crystal; space group; system; method; remark; result
Bi₂O₇Te₂; C2/m; -; G0W0+BSE; -; "binding energy of the lowest direct exciton 0.471 eV; energy of the lowest bright exciton 4.187 eV; refractive index at 589 nm with excitons 2.235"
Al₂Mo₅Ti; P-4m2; -; HSE12s; -; density of states within about 0.4 eV of the Fermi level 0.451 states/eV per atom
CoNbP; Pnma; -; MACE-MPA-0 (machine-learned potential); -; volume 12.8 Å³ per atom
C₄SiTaZr₂; P3m1; substitutional Ga impurity at the Si site (GaSi), 1 out of 4; r2SCAN+SOC; -; density of states within about 0.4 eV of the Fermi level 0.284 states/eV per atom
NiC2N2Se2; C2/m; -; rev-vdW-DF2; -; volume 17.3 Å³ per atom
UIr3; Pm-3m; -; LDA+SOC; -; "density of states within about 0.2 eV of the Fermi level 1.148 states/eV per atom; mean Fermi velocity 2.113 10⁵ m/s"
(110)-oriented B2 potassium fluoride surface; -; t_film = 6.7 Å; HSE06; -; "mean distance to the nearest neighbour 2.761 Å; distance between the film's outermost nuclei 4.505 Å; shortest distance between two atoms 2.751 Å"
TaSe3; P21/m; Mg substituting for Ta (site 2 of 2), 1 in 8; r2SCAN+rVV10; -; "lattice constant a 9.924 Å; lattice constant b 3.522 Å; lattice constant c 10.54 Å; mean distance from the doped site to its 8 nearest neighbours 2.818 Å; change in volume per atom 1.201 %"
(101)-oriented Al₂Co₃Nb surface; P4/mmm; t_film = 10.6 Å; HSE06; -; work function 3.91 eV
Pt₄Rh₃Ru₂; C2/m; -; PET-MAD-S 1.6 (machine-learned potential); without LO-TO splitting; highest zone-center phonon 224 cm⁻¹
As₃B₂In₂P; Cm; neutral vacancy on the As sublattice (VAs) (next to 2 B), relative to the pure elements, supercell of 32 atoms; PET-OMat-S (machine-learned potential); -; formation energy 0.10 eV
Hf₂NbO₈Sc; C2; substitutional F impurity at the O site (FO) (4-fold site), 1 out of 16; BEEF-vdW; -; "calculated widest gap near the Fermi level 2.779 eV; calculated gap between filled and empty levels 0.116 eV"
As₂CoRuSr; I-4m2; substitutional Ba impurity at the Sr site (BaSr), 1 out of 5; r2SCAN; -; density of states within about 0.4 eV of the Fermi level 0.420 states/eV per atom
Br₅InRb₂; P4/mmm; -; PBEsol+D3; -; volume 36.9 Å³ per atom
(010)-oriented Sn₄Zn surface; Ccce; t_film = 11.8 Å; r2SCAN; -; "mean distance to the nearest neighbour 2.824 Å; distance between the film's outermost nuclei 8.898 Å; shortest distance between two atoms 2.806 Å"
Br₄H₄OS₃Zr₄; R3m; -; HSE06+D3; -; volume 17.7 Å³ per atom
SrSiO₃ (strontium metasilicate); Pm-3m; substitutional Bi impurity at the Sr site (BiSr), 1 out of 8; TASK; doubtful; "net spin moment of the cell 0.474 μB; largest spin moment on one atom 0.189 μB"
(010)-oriented BeTe₂Zn surface; Pna2₁; t_film = 8.2 Å; HSE12; -; ionization energy 6.13 eV
(001)-oriented Ag₂CaMg₄ surface; P4₂/mnm; t_film = 4.5 Å; LDA; doubtful; work function 3.32 eV
Ga₂Ir₂MgSc; -; (11-20)-oriented film, ~9 Å thick, outermost Ga replaced by Ge; r2SCAN; -; calculated band gap 0.00 eV
MoPtSe₆V; -; neutral Mo antisite on the Se site (Mo_Se) (next to 2 Mo and 1 Pt) in a sheet, calculated in a cell of 27 atoms; MS-PBEl; -; density of states within about 0.4 eV of the Fermi level 0.405 states/eV per atom
In₂PSb; Amm2; -; MACE-MPA-0 (machine-learned potential); doubtful; volume 26.1 Å³ per atom
ZnHfN2; I-42d; -; HSE06; -; "calculated widest gap near the Fermi level 3.247 eV; calculated gap between filled and empty levels 3.247 eV"
(11-20)-oriented BiCa₂Sb surface; R3m; t_film = 4.9 Å; LDA; -; ionization energy 4.10 eV
(101)-oriented Ga₂Sc₂Zr surface; P4/mbm; t_film = 12.3 Å; LDA; doubtful: the cells may differ in a second way, such as a distortion that only some of them made, so their differences needn't come from the stated change; density of states within about 0.2 eV of the Fermi level 1.130 states/eV per atom
In₅S₆Tl; P2₁/m; substitutional Ga impurity at the Tl site (GaTl), 1 out of 4; r2SCANh; -; "calculated widest gap near the Fermi level 1.768 eV; calculated gap between filled and empty levels 1.768 eV"
MoAs2; C2/m; (010) surface, 4.9 Å film; r2SCAN; -; density of states within about 0.2 eV of the Fermi level 0.591 states/eV per atom
(101)-oriented Ruddlesden-Popper Fe₂O₆Sr₃ surface; I4/mmm; t_film = 3.7 Å; HSE06; "not the ground state; doubtful: this k-mesh is coarse for a metal"; electron affinity 1.96 eV
Au₂Pd₅Sb; C2/m; neutral interstitial O (Oᵢ), relative to the pure elements, supercell of 32 atoms; LDA; doubtful: it includes the strain energy of another functional's geometry; formation energy 0.04 eV
As₂BGa₃N₂; Cm; neutral vacancy on the As sublattice (VAs) (next to 2 B and 2 Ga), relative to the pure elements, supercell of 32 atoms; r2SCAN; -; formation energy 2.48 eV
CF₂LuSc; C2/m; -; PBEsol; doubtful; hole mass (harmonic mean over directions) 1.172 m_e
Zr2PdH2; -; (100) film, about 8 Å thick, with Br for the outermost H; PBEsol; -; work function 3.76 eV